Calculated properties

Compound; Space group; System; Theory; Remark; Result
amorphous mixed oxide of indium, gallium and zinc in the atomic proportions 1:4:1; -; "O atom (bonded to 3 Ga; 2.56 Å from the defect) at an O vacancy holding two H (charge 0; as two H on metals; the missing O was bonded to 2 Ga and 1 Zn; nearest metals Ga at 1.8 Å, Ga at 2.4 Å, Zn at 2.6 Å, Ga at 3.0 Å and Ga at 3.6 Å)"; HSE06 on r2SCAN geometries; "such values missed their lab check; a learned potential made the glass; includes a lasting rearrangement of the glass"; C_Q(¹⁷O) 4.68 MHz
hexagonal ZnO (zinc oxide); P6_3mc; Zn vacancy at the threading screw (c-type) dislocation, pure screw, b = [0001] along its own line, minimum-energy core found, single defect in a cell 10.4 Å long along the line; r2SCAN; this method missed its lab check in Si; "segregation energy to the dislocation with E_F at VBM + 0.1 eV, sign chosen so that positive means attraction 3.55 eV; segregation energy to the dislocation with E_F at VBM + 1.17 eV, sign chosen so that positive means attraction 1.91 eV"
adsorbate-free (100) surface of Si0.5Ge0.5 with p(2×2)-ordered tilted dimers; -; "surface Ge atom (bonded to Si and 2 Ge, and to Ru of the adsorbate; 0.4 Å below the adsorbate-free surface's top heavy atom) beside intact adsorbed RuCp2, surface coverage 0.82 nm⁻²"; HSE06 ΔSCF on r2SCAN+rVV10 geometries; "its lab check passed, but had no case like this; one random arrangement of the alloy; partly dissociated, with a bond stretched by over 18%; a 3p hole stands in for the 3d one"; "Ge 3d5/2 BE (vs. E_vac of the adsorbate-free surface, one-point calibration to experiment) 33.82 eV; XPS chemical shift of Ge 3d5/2 from the substrate component -0.12 eV"
cubic Ni-Ga compound NiGa (111); Pm-3m; Ga atom 0.30 Å beneath the outermost atom of a slab with a stepped cut, thickness 16.6 Å, in-plane cell 4.07 Å × 7.05 Å; r2SCAN; -; "net Bader charge 0.25 e; nearest Ga–Ni separation 2.392 Å"
solid Ti(C6H6NO)2(OiPr)2 (C6H6NO has SMILES Cc1cccc([O-])n1); -; molecular crystal, space group P21/c, Z = 8 in the primitive cell; rev-vdW-DF2; -; "mean distance between bonded titanium and oxygen atoms 1.910 Å; mean distance between bonded titanium and nitrogen atoms 2.240 Å; minimum intermolecular O–H distance 2.20 Å; intermolecular d_min(C···C) 3.28 Å; minimum intermolecular C–H distance 2.79 Å; minimum intermolecular Ti–C distance 4.13 Å"
sp²-hybridized amorphous BN; -; reaction B-N + HBr → B-Br + H-N of one molecule with one B-N bond, attack on B bonded to 3 N, cleaving one typical 1.44 Å bond to N that links 3 B, at 110° and 119° to that bond; r2SCAN on r2SCAN+rVV10 geometries; "barely checked against measurements; the glass is a bond-switching model; probably about 0.2 eV too low, to judge by coupled cluster on molecules; the highest of 3 saddles"; "transition state energy E_TS (referenced to the free gas and pristine glass) 3.24 eV; transition-state energy above the molecule's lowest state beside the bond 2.34 eV"
alpha-GaN; -; H_{i}-Ca_{Ga} complex, charge +1, spin 1/2, about C1 symmetry, nucleus: N with 3 Ga at 1.96 to 1.98 Å and 1 Ca at 2.28 Å, with the most spin; DD-PBE0 on HSE06 geometries; -; "isotropic hyperfine parameter A_iso of ¹⁴N 23.5 MHz; nitrogen-14 anisotropic hyperfine parameter (A∥ − a)/2 32.8 MHz; ¹⁴N nuclear quadrupole coupling constant 3.52 MHz; net spin within the atom's Voronoi cell 0.695 electrons"
α-Al2O3; R-3c; Cr on Al's site, charge +1, spin 1, about C1 symmetry, nucleus: Cr with 6 O at 1.84 to 1.96 Å, part of the defect and with the most spin; PBEsol on HSE06 geometries; "transition-metal guests' couplings missed their lab check; the orbital term is left out, and may be large"; "⁵³Cr isotropic HFCC a_iso 27.3 MHz; anisotropic hyperfine constant b of ⁵³Cr (A∥ = a + 2b) 9.74 MHz"